Calculated properties

compound, space group, system, method, remark, "shortest K–S separation, defect charge -1 [angstrom]"
stibnite Sb2S3, Pnma, interstitial K, DD-RSH-CAM, this charge state isn't settled, 2.85